Computed values

compound	symmetry	case	method	remark	result
orthorhombic C2PtSi2Sn	Imm2	+2% uniaxial strain along [100]	r²SCAN+SOC	doubtful	density of states N(E) averaged over approximately EF ± 0.2 eV 0.142 states/eV per atom
Hf	Im-3m	-	PW91+SOC	-	density of states N(E) averaged over approximately EF ± 0.2 eV 1.798 states/eV per atom; average electron speed at the Fermi level 3.871 10⁵ m/s
tetragonal Cu6NiPt	P4/mmm	-	DFT (PBEsol)	-	density of states N(E) averaged over approximately EF ± 0.2 eV 0.491 states/eV per atom; Voigt–Reuss–Hill shear modulus 64.69 GPa; modulus of elasticity (Hill average) 175.0 GPa; c11 237.7 GPa; c12 170.9 GPa; c13 183.0 GPa
monoclinic Ag2LuMnO4	C2/m	-	DFT (PBE)	-	density of states N(E) averaged over approximately EF ± 0.2 eV 0.149 states/eV per atom; spin polarization ratio near the Fermi energy 98.22 %; highest spin moment of any atom 3.630 μ_B
monoclinic SSb4Se2Te3	Cm	+4.5% biaxial strain in the (010) plane, other dimensions held	DFT (PBEsol)	doubtful: the average over energy may be far from the value at the Fermi level itself, and can even change the other way	density of states N(E) averaged over approximately EF ± 0.2 eV 0.208 states/eV per atom
trigonal AlGeHPb	P3m1	-	PBE+SOC	-	density of states N(E) averaged over approximately EF ± 0.2 eV 0.133 states/eV per atom
Ru2IrNi	Pmm2	+1.5% uniaxial strain along [100], other dimensions held	WC	-	density of states N(E) averaged over approximately EF ± 0.2 eV 1.182 states/eV per atom; average electron speed at the Fermi level 3.111 10⁵ m/s
orthorhombic Pd3PtRu2Si3	Amm2	+2% biaxial strain in the (001) plane, other dimensions held	DFT-LDA	-	density of states N(E) averaged over approximately EF ± 0.2 eV 0.566 states/eV per atom
trigonal N2TaZr	P-3m1	-	DFT-LDA	-	density of states N(E) averaged over approximately EF ± 0.2 eV 0.404 states/eV per atom; average electron speed at the Fermi level 5.173 10⁵ m/s
orthorhombic Ge4NbZr	F222	-	r2SCAN meta-GGA	-	density of states N(E) averaged over approximately EF ± 0.2 eV 0.304 states/eV per atom
B1 LaTe	-	-0.75% biaxial strain in the (110) plane	WC	-	density of states N(E) averaged over approximately EF ± 0.2 eV 0.662 states/eV per atom; average electron speed at the Fermi level 6.843 10⁵ m/s; E(ε) − E(0) 0.979 meV per atom; average in-plane stress (σxx + σyy)/2 (tensile > 0) -0.738 GPa
hexagonal CaPd5	P6/mmm	+2.25% shear strain between [11-20] and [0001]	DFT (PBEsol)	-	density of states N(E) averaged over approximately EF ± 0.2 eV 0.852 states/eV per atom; E(ε) − E(0) 1.629 meV per atom; tangential stress 1.318 GPa
hexagonal Hg	P6/mmm	+1.6% uniaxial strain along [0001]	r2SCAN meta-GGA	doubtful	density of states N(E) averaged over approximately EF ± 0.2 eV 0.155 states/eV per atom
orthorhombic ordered W0.5Mo0.5	Cmme	+3% biaxial strain in the (100) plane	r2SCAN meta-GGA	-	density of states N(E) averaged over approximately EF ± 0.2 eV 0.497 states/eV per atom; average electron speed at the Fermi level 7.267 10⁵ m/s; average in-plane stress (σxx + σyy)/2 (tensile > 0) 15.59 GPa
orthorhombic HgLa2PbSi2	Imm2	+0.75% uniaxial strain along [100]	DFT (PBEsol)	-	density of states N(E) averaged over approximately EF ± 0.2 eV 0.376 states/eV per atom; E(ε) − E(0) 0.315 meV per atom; uniaxial stress (+ tensile, − compressive) 0.565 GPa
cubic ordered Si0.5Sn0.5	Fm-3m	-	SCAN	-	density of states N(E) averaged over approximately EF ± 0.2 eV 0.503 states/eV per atom; average electron speed at the Fermi level 13.24 10⁵ m/s